First-principles data

## tetragonal FeRbCs2F6 (I4/m, no. 87)
HSE06 hybrid DFT results
total magnetic moment per atom: 0.50 μB/atom

## orthorhombic RuTiZrPb3O9 (Amm2, no. 38), -1.2% biaxial strain parallel to (100)
r2SCAN meta-GGA results
total magnetic moment per atom: 0.13 μB/atom

## tetragonal AuFe2WN (P4/mmm, no. 123), cell parameters taken from CrFe2AuN
DFT (PBEsol) results
total magnetic moment per atom: 0.61 μB/atom

## Fe3RhNi8 (C2/m)
r2SCAN meta-GGA results
total magnetic moment per atom: 1.31 μB/atom